Calculated properties

[vdW-DF-cx] WMoTe4 (No. 51): net spin moment = 0.00 Bohr magnetons per atom
[HSE] CuGaAl2S5 (No. 5): calculated smallest valence-to-conduction band separation at the same k-point = 2.98 eV, calculated E_gap with SO coupling = 2.98 eV
[r2SCAN+U] GdCu3Al4O12 (No. 204) (remark: the magnetic order is undecided): net spin moment = 0.35 Bohr magnetons per atom
[HSE] RbKHg2F6 (No. 26): calculated band gap = 2.75 eV
[r²SCAN] MgZnSiO4 (No. 62), (121) surface: surface energy per unit area = 1.33 J m⁻²
[r²SCAN] Ba4Sr3O2(O2)5 (No. 139), (001) surface (remark: from the mean of two faces 0.3 eV apart; the crystal distorts in a learned potential): depth of the valence band maximum below the vacuum level in semilocal DFT = 4.60 eV, E_vac − E_CBM (semilocal DFT) = 1.90 eV
[r²SCAN] TiMo2Ga2B4 (No. 71), neutral Ga vacancy (VGa): vacancy-induced Δμ_tot = 0.00 Bohr magnetons
[r²SCAN] SrIrZn (No. 63), (102) surface: surface energy per unit area = 0.83 J m⁻²
[r²SCAN] Ru4Pt3 (No. 62): enthalpy of formation = 0.01 eV atom⁻¹
[r²SCAN] LiZn2VMoO8 (R3): enthalpy of formation = -2.12 eV atom⁻¹
[r²SCAN] ScCo2Si2 (No. 139), (103) surface, no spin: surface energy per unit area = 2.06 J m⁻²
[r²SCAN] MgHfZr2N4 (No. 131), interstitial H (H_i): binding energy of a single interstitial H atom = -1.69 eV, V(host + one H atom) − V(host) = 3.1 Å³, total magnetic moment of the cell with one extra H atom relative to the pristine cell = 0.00 Bohr magnetons